{"compound": "an isolated pair of neutral Ir and Au atoms", "system": "lowest electronic state found, spin-unrestricted", "method": "scalar-relativistic Hartree-Fock", "remark": "unlike r2SCAN's", "net number of unpaired electrons at 1.3 Å": 4, "net number of unpaired electrons at 1.4 Å": 4, "net number of unpaired electrons at 1.8 Å": 4, "net number of unpaired electrons at 2 Å": 4}
{"compound": "gaseous ZnMe(SMe)", "method": "PBE0-D3(BJ)", "d(Zn-C), centre to ligand [Å]": 1.920, "d(Zn-S), centre to ligand [Å]": 2.155, "IAO atomic charge at the Zn center [e]": 1.17, "q_Bader(Zn), central atom [e]": 0.83}